Simulation summary

r2SCAN predicts that rhombohedral AlCr2V2 (space group R-3m) has a closest Cr–Cr contact distance of 2.40 Å, a V–Cr nearest-neighbor distance of 2.53 Å and a Cr–Al nearest-neighbor distance of 2.63 Å.

r2SCAN predicts that monoclinic Co2Ni (space group C2/m) has a closest Ni–Ni contact distance of 2.44 Å and a closest Co–Co contact distance of 2.46 Å.

r²SCAN+rVV10 gives triclinic C15H15O2RuS (space group P-1) a H–C nearest-neighbor distance of 1.08 Å, a C–O nearest-neighbor distance of 1.16 Å, a closest C–C contact distance of 1.37 Å, a C–S nearest-neighbor distance of 1.71 Å and a Ru–C nearest-neighbor distance of 1.85 Å.

r2SCAN gives tetragonal AgAu4Sr2Zn3 (space group P-4m2) an Au–Zn nearest-neighbor distance of 2.52 Å, an Ag–Au nearest-neighbor distance of 2.72 Å and a Sr–Au nearest-neighbor distance of 3.43 Å.

r2SCAN gives monoclinic CsKO4Ru (space group P21/m) a Ru–O nearest-neighbor distance of 1.76 Å, a K–O nearest-neighbor distance of 2.70 Å and a Cs–O nearest-neighbor distance of 3.17 Å.

r2SCAN gives trigonal AlPd3Sc2 (space group P-3m1) a Pd–Al nearest-neighbor distance of 2.70 Å and a Sc–Pd nearest-neighbor distance of 2.72 Å.

r²SCAN+rVV10 gives rhombohedral Pm3S6Tm (space group R-3) a Tm–S nearest-neighbor distance of 2.64 Å and a Pm–S nearest-neighbor distance of 2.77 Å.

r2SCAN gives orthorhombic AlNi3Y4 (space group Pmm2) a Ni–Al nearest-neighbor distance of 2.55 Å, a closest Ni–Ni contact distance of 2.55 Å and an Y–Ni nearest-neighbor distance of 2.79 Å.

r2SCAN gives monoclinic Ga4In5Sn (space group Cm) a closest Ga–Ga contact distance of 2.68 Å, an In–Ga nearest-neighbor distance of 2.89 Å and an In–Sn nearest-neighbor distance of 3.01 Å.

r2SCAN predicts that Ta7Nb5 (space group Cmmm) has a closest Nb–Nb contact distance of 2.84 Å, a Ta–Nb nearest-neighbor distance of 2.85 Å and a closest Ta–Ta contact distance of 2.86 Å.

r2SCAN predicts that orthorhombic Ca2InSi (space group Amm2) has an In–Si nearest-neighbor distance of 2.70 Å and a Ca–Si nearest-neighbor distance of 3.17 Å.

r2SCAN gives orthorhombic Ni2P (space group Pnma) a Ni–P nearest-neighbor distance of 2.16 Å.

r²SCAN+rVV10 predicts that monoclinic AsLaSe (space group P21/m) has a closest As–As contact distance of 2.58 Å and a La–Se nearest-neighbor distance of 3.01 Å.

r2SCAN predicts that Sr4GeBi (space group C2/c) has a Sr–Ge nearest-neighbor distance of 3.24 Å and a Sr–Bi nearest-neighbor distance of 3.48 Å.

r2SCAN gives monoclinic Cl4F2K2Ru (space group C2/m) a Ru–F nearest-neighbor distance of 1.90 Å, a Ru–Cl nearest-neighbor distance of 2.35 Å and a K–F nearest-neighbor distance of 2.76 Å.

r2SCAN predicts that monoclinic La5O12Pd2 (space group C2/m) has a Pd–O nearest-neighbor distance of 1.98 Å and a La–O nearest-neighbor distance of 2.40 Å.